Calculated properties

When the Hᵢ–Hᵢ pair in alpha-quartz SiO₂ [P3₂21] (charge -1, spin 1/2, about C2 symmetry, nucleus: O with 2 Si at 1.58 to 1.69 Å, 2.61 Å from the atom with the most spin, mean of 2 alike) is calculated with DD-PBE0 on HSE06 geometries (remark: this charge is never the stable one), the isotropic ¹⁷O hyperfine coupling a is -7.00 MHz, the axial ¹⁷O hyperfine coupling b (A∥ = a + 2b) is -3.50 MHz, the quadrupole coupling eQVzz/h of ¹⁷O is -5.48 MHz and the net spin on the atom (in its Voronoi cell) is 0.020 electrons.